{"compound": "trigonal Ti₂Hf₃Se₇Te₃", "space_group": "P3m1", "method": "HSE06+D3(BJ)", "DOS within ~0.4 eV of EF [states/eV per atom]": 0.198}
{"compound": "monoclinic Na₃Rb₂Br₅", "space_group": "C2/m", "method": "PET-OMat-S+D3(BJ) (machine-learned potential)", "volume per atom [Å^3/atom]": 32.0}
{"compound": "tetragonal Ni₂Co₃Si₅", "space_group": "P4/mmm", "method": "LDA", "DOS within ~0.2 eV of EF [states/eV per atom]": 0.658, "spin polarization ratio near the Fermi energy [%]": -28.34, "maximum local spin moment [μB]": 0.377}
{"compound": "tetragonal Be₆HgTe₇", "space_group": "I4̄m2", "method": "MACE-MPA-0 (machine-learned potential)", "remark": "without LO-TO splitting", "highest phonon wavenumber at q = 0 (without LO–TO splitting) [cm^-1]": 542}
{"compound": "monoclinic Al₅Rh₂Ti", "space_group": "Cm", "system": "on the lattice of TiNi2Al5", "method": "r²SCAN+rVV10", "DOS within ~0.2 eV of EF [states/eV per atom]": 0.487}
{"compound": "Na4AlGa3O8", "space_group": "P1", "system": "on the lattice of Cu4AlGa3O8", "method": "HSE12", "computed lowest direct bandgap [eV]": 5.930}
{"compound": "tetragonal NiRu₂W", "space_group": "P4/mmm", "method": "PBEsol", "elastic Debye temperature θD [K]": 482.8}
{"compound": "orthorhombic Sn₃Ti₃Ta₂Zr", "space_group": "Amm2", "method": "r²SCAN+SOC", "E_f [eV atom⁻¹]": -0.22}